Calculated properties

When Ti replacing Hf in monoclinic ordered Hf<sub>0.5</sub>Zr<sub>0.5</sub>O<sub>2</sub> (Pc, no. 7) (polar orthorhombic phase, Hf and Zr in alternate (001) planes, charge +2, spin 1, about C1 symmetry, nucleus: Ti with 7 O at 1.90 to 2.21 Å, part of the defect, 2.21 Å from the atom with the most spin) is calculated with DFT-HSE06 (remark: transition-metal guests' couplings missed their lab check; a lower, rearranged state exists; the orbital term is left out, and may be large), the ⁴⁷Ti anisotropic hyperfine coupling b (A∥ = a + 2b) is 0.11 MHz. When a vacancy–Al defect pair (V<sub>O</sub>–Al<sub>Ti</sub>) in rutile (titania) (charge 0, spin 1/2, about C1 symmetry, nucleus: Ti with 6 O at 1.91 to 2.01 Å, 3.54 Å from the atom with the most spin) is calculated with r²SCAN on HSE06 geometries (remark: hardly checked against measurements for such a metal; the orbital term is left out, and may be large; in a test radical the isotropic part was over 25% off the all-electron value), the ⁴⁷Ti anisotropic hyperfine coupling b (A∥ = a + 2b) is -0.61 MHz. When a vacancy–Ti defect pair (V<sub>N</sub>–Ti<sub>Si</sub>) in β-trisilicon tetranitride (charge -2, spin 1/2, on the N site with 3 Si at a mean 1.74 Å, about Cs symmetry, nucleus: Ti with 3 N at 2.00 to 2.02 Å, part of the defect and with the most spin) is calculated with PBEsol on HSE06 geometries (remark: transition-metal guests' couplings missed their lab check; the orbital term is left out, and may be large), the ⁴⁷Ti anisotropic hyperfine coupling b (A∥ = a + 2b) is -9.94 MHz. When Ti on Hf's site next to a vacancy of O in monoclinic HfO2 (P21/c) (charge -2, spin 1, on the O site with 4 Hf at a mean 2.20 Å, about C1 symmetry, nucleus: Ti with 6 O at 2.13 to 2.29 Å, part of the defect and with the most spin) is calculated with DD-PBE0 on HSE06 geometries (remark: transition-metal guests' couplings missed their lab check; the orbital term is left out, and may be large), the ⁴⁷Ti anisotropic hyperfine coupling b (A∥ = a + 2b) is 3.20 MHz. We ran r²SCAN on HSE06 geometries on Ti replacing Zr in monoclinic zirconium oxide (charge +2, spin 1, about C1 symmetry, nucleus: Ti with 7 O at 1.89 to 2.17 Å, part of the defect, 2.11 Å from the atom with the most spin) (remark: transition-metal guests' couplings missed their lab check; a lower, rearranged state exists; the orbital term is left out, and may be large; in a test radical the isotropic part was over 25% off the all-electron value) and found that its ⁴⁷Ti anisotropic hyperfine coupling b (A∥ = a + 2b) is -0.07 MHz.